r²SCAN molecular dynamics gives the recoil ejection of MoO from the surface of monolayer of MoS2, then modified (S replaced by O: 2.9 per nm²) (kick along the outward normal to the group MoO as a whole with ligands that it shared with its neighbours, which has 4 Mo-S, 1 Mo-O and 2 O-Mo bonds to the surface and whose Mo lies 1.66 Å below the highest atom, 1.40 nm² cell at 0 K) (remark: not checked against measurements) an outward kinetic energy left to the MoO2 once it has escaped (estimated after a recoil of 19.29 eV) of 0.88 eV and an outward kinetic energy left to the MoO2 once it has escaped (estimated after a recoil of 21.84 eV) of 3.84 eV.